Simulation summary

According to r²SCAN, C impurity at the Σ5 (210)[001] symmetric tilt grain boundary in face-centered cubic Rh (most stable interstitial site, one solute atom per 0.81 nm²) (remark: this method missed its lab check) has a segregation energy from an interstitial site in bulk Rh (negative if bound) of -1.05 eV.
According to r²SCAN, B at the Rh/TiN coincidence phase boundary with (111) planes facing each other and N-terminated TiN (most stable interstitial site, one solute atom per 1.00 nm², matched at 16:13 surface cells, rotated by 13.9°, TiN strained by -0.4% and -0.4%) (remark: not checked against measurements; an idealized interface, with no sites tried inside the TiN) has a segregation energy from an interstitial site in bulk Rh (negative if bound) of -0.16 eV.
At the r²SCAN level, N at the coincidence interface of Rh(111) with N-terminated WC-type TaN(0001) (substituting on the most compressed Rh site, one solute atom per 1.00 nm², matched at 16:13 surface cells, rotated by 13.9°, TaN strained by 1.5% and 1.5%) (remark: not checked against measurements; an idealized interface, with no sites tried inside the TaN; the solute relaxes over 1 Å off that site) shows a segregation energy from an interstitial site in bulk Rh (negative if bound) of 0.94 eV.
According to r²SCAN, B-doped Rh(111)/bcc Ta(110) coincidence interface (one solute atom per 0.75 nm², matched at 6:5 surface cells, rotated by 19.5°, Ta strained by -0.4% and -2.4%) (remark: not checked against measurements; an idealized interface, with no sites tried inside the Ta) has a segregation energy from an interstitial site in bulk Rh (negative if bound) (most stable site) of -0.25 eV.
At the PBEsol level, H at the coincidence interface of Rh(111) with N-terminated wurtzite AlN(000-1) (one solute atom per 0.75 nm², matched at 4:3 surface cells, rotated by 30°, AlN strained by -0.1% and -0.1%) (remark: not checked against measurements; an idealized interface, with no sites tried inside the AlN) shows a segregation energy from an interstitial site in bulk Rh (negative if bound) (most stable site) of 0.16 eV.
According to r²SCAN, solute H at the coherent Rh(111)/Ru(0001) heterointerface (most stable interstitial site, one solute atom per 0.75 nm², matched at 1:1 surface cells, rotated by 0°, Ru strained by -0.6% and -0.6%) (remark: not checked against measurements; an idealized interface, with no sites tried inside the Ru) has a segregation energy from an interstitial site in bulk Rh (negative if bound) of -0.05 eV.
At the RPBE+D4 level, C at the coincidence interface between Rh(111) and bilayer graphene (one solute atom per 0.81 nm², matched at 13:16 surface cells, rotated by 13.9°, graphene strained by -1.6% and -1.6%) (remark: not checked against measurements; an idealized interface, with no sites tried inside the graphene) shows a segregation energy from an interstitial site in bulk Rh (negative if bound) (most stable site) of -0.41 eV.